Computed values

BiAsO4 (I41/amd)
functional: EV93
remark: doubtful
hole mass (harmonic mean over directions): 0.841 m_e

Sc3Pd2In4 (P-6)
functional: rMS-RPBEl
formation energy: -0.72 eV per atom

Ni$_{2}$CoGe (F-43m, no. 216)
functional: SevenNet-0 (machine-learned potential)
elastic constant C11: 172.0 GPa
elastic constant C12: 184.5 GPa
elastic constant C44: 92.63 GPa

SbCr$_{2}$AlO$_{6}$ (R3, no. 146)
functional: HSE06
elastic constant C44: 100.5 GPa
largest spin moment on one atom: 2.623 μB
Poisson's ratio (Hill average): 0.310
longitudinal speed of sound in a polycrystal: 7.604 km/s
transverse speed of sound in a polycrystal: 3.990 km/s
elastic Debye temperature: 607.4 K

K$_{2}$BaIrO$_{4}$ (I-4m2, no. 119)
functional: AK13
remark: doubtful
hole mass (harmonic mean over directions): 6.738 m_e

Mo2Co (I4/mcm)
functional: SevenNet-0 (machine-learned potential)
shear modulus (Hill average): 37.00 GPa
Young's modulus (Hill average): 105.3 GPa
elastic constant C11: 308.4 GPa
elastic constant C12: 230.2 GPa
elastic constant C13: 186.6 GPa
elastic constant C33: 267.4 GPa

Li$_{3}$SbSSe$_{3}$ (R3m, no. 160)
functional: LDA
formation energy: -0.69 eV per atom

InScGe$_{2}$O$_{7}$ (C2/m, no. 12)
functional: HSE06
onset of strong absorption (10 per μm): 5.774 eV
reflectance at 589 nm: 9.332 %
refractive index at 589 nm: 1.880
extinction coefficient at 589 nm: 0.000
refractive index at 193 nm: 2.351
extinction coefficient at 193 nm: 0.303